Computed values

crystal; system; theory; remark; C 1s core-level binding energy (CLBE, from the surface's pre-adsorption vacuum level, aligned to one measured peak) [eV]
clean α-quartz SiO2(0001), reconstructed with Si–O–Si bridges; "C atom (in C3H8N; bonded to 3 H and N) of the adsorbed product of the step Hf(NEtMe)4 → Hf(NEtMe)3* + NEtMe*, at a coverage of 0.70/nm²"; r²SCAN ΔSCF on r²SCAN+rVV10 geometries; "its lab check passed, but had no case like this; the product may have lower forms"; 291.61